DFT results

We ran r²SCAN+U on K₂VBr₂F₄ in Fmmm and found that its effective electron mass in the a direction is 30 mₑ and its electron effective mass along the c axis is 31 mₑ.